## Bi2Na2Se3S (Imm2)
LDA results
harmonic average of the effective mass of holes over crystal directions: 0.117 mₑ

## In2Si2O7 (C2/m), +2.25% isotropic strain within the (100) plane
PBE results
remark: doubtful
harmonic average of the effective mass of holes over crystal directions: 2.112 mₑ

## NbYO4 (P-4m2), at 2 gigapascals
PBEsol results
remark: doubtful
harmonic average of the effective mass of holes over crystal directions: 1.297 mₑ

## TiZr2HfO8 (I-42m)
rev-vdW-DF2 results
harmonic average of the effective mass of holes over crystal directions: 1.602 mₑ

## cubic BaCl2 (Fm-3m), uniaxially strained by +0.5% along [001]
WC results
remark: doubtful
harmonic average of the effective mass of holes over crystal directions: 1.152 mₑ

## HfAl2CaO6 (R32)
PBE results
harmonic average of the effective mass of holes over crystal directions: 0.924 mₑ

## Cd6S5Se (P3m1)
LAK results
harmonic average of the effective mass of holes over crystal directions: 0.507 mₑ

## ordered Sb2Se1.5Te1.5, sheet
LAK results
harmonic average of the effective mass of holes over crystal directions: 0.373 mₑ

## TaSbO5 (Cmmm)
PBE results
harmonic average of the effective mass of holes over crystal directions: 2.306 mₑ
energy relative to the Cmcm ordering: 12.02 meV atom⁻¹

## Sc3GaAl2N6 (Cm)
r2SCAN results
harmonic average of the effective mass of holes over crystal directions: 1.545 mₑ

## orthorhombic tridymite (SiO2) (C2221)
PBEsol results
remark: doubtful
harmonic average of the effective mass of holes over crystal directions: 2.349 mₑ

## ordered Hg0.5Zn0.5S (P3m1)
PBEsol results
harmonic average of the effective mass of holes over crystal directions: 0.172 mₑ
arithmetic mean of the Voigt and Reuss shear moduli: 22.32 GPa
isotropic Young's modulus in the Voigt–Reuss–Hill (VRH) scheme: 60.22 GPa
stiffness matrix element C11: 91.07 GPa
stiffness matrix element C12: 50.78 GPa

## H2CdGeO4 (Pm), -1% isotropic strain within the (001) plane
PBEsol results
harmonic average of the effective mass of holes over crystal directions: 1.490 mₑ

## ZrPbO3 (Pnma), under uniaxial strain of +3% in the [010] direction, other dimensions fixed
PBEsol results
remark: doubtful
harmonic average of the effective mass of holes over crystal directions: 0.790 mₑ

## ordered Sn0.25Ge0.75Br2 (P-6m2)
PBE results
harmonic average of the effective mass of holes over crystal directions: 1.738 mₑ

## InAlSb2 (P-4m2), +1% biaxial strain in the (110) plane
revPBE results
harmonic average of the effective mass of holes over crystal directions: 0.079 mₑ